Calculated properties

When rhombohedral BaNi2Ir (No. 160) is calculated with DFT-r2SCAN, the abs(CQ) for Ir is 399 MHz and the highest-frequency Ir NQR line is 199 MHz.
We ran DFT-HSE06 on Zr on Cu's site in KCuZrSe3 (Cmcm) (remark: further charges may be stable) and found that its charge-state transition level (3+/1+) referenced to the VBM is 0.85 eV and its charge-state transition level (3+/1+) under the CBM is 0.17 eV.
When NbRuPdPt (Pmmm) is calculated with DFT-r2SCAN, the EFG asymmetry (Nb) is 0.18.
When the 197Au Mössbauer spectrum of Cs3KAu2Bi2 (Pm) is calculated with r2SCAN+rVV10, the Au quadrupole splitting is -4.92 mm/s, the principal EFG component Vzz at the Au site is -46.1 ×10²¹ V/m² and the EFG asymmetry (Au) is 0.16.